Simulation summary

compound; symmetry; system; theory; work function φ [eV]; observed
PbLa3O(111); Pm-3m, no. 221; -; r2SCAN+rVV10; 3.25; -
Sc2Au2Sn; P4/mbm; (111) surface; r²SCAN; 3.81; -
Os2LaB2(110); Fddd, no. 70; -; r2SCAN+rVV10; 4.36; -
Mg2LaSi2(111); P4/mmm, no. 123; -; r²SCAN; 3.80; -
Ga2Mg2Y(111); P4/mmm, no. 123; -; r²SCAN; 4.04; -
GaIr2Lu2(112); Immm, no. 71; -; r²SCAN; 3.76; -
Heusler AlZrCu2(331); Fm-3m, no. 225; -; r2SCAN+rVV10; 4.00; -
LiSc2Ru; Fm-3m; (110) surface; r²SCAN; 3.66; -
RhLaGe2(001); Cmcm, no. 63; -; r2SCAN+rVV10; 3.93; -
Sn3Li(110); I4/mmm, no. 139; -; r2SCAN+rVV10; 3.87; -
AuSc2(102); Pnma, no. 62; -; r²SCAN; 2.97; -
HfZrOs2; Fm-3m; (110) surface; r²SCAN; 4.43; -
CdIr2Zr2(101); Immm, no. 71; -; r²SCAN; 3.41; -
OsMo2B2(100); Pnnm, no. 58; -; r2SCAN+rVV10; 4.73; -
AlB2-type VB2; P6/mmm; (10-11) surface; r2SCAN+rVV10; 4.76; VB2 (P6/mmm): work function = 3.98 eV (extrapolated to 0 K from linear high-temperature dependence)
ZrAu2Zn; Fm-3m; (110) surface; r2SCAN+rVV10; 4.28; -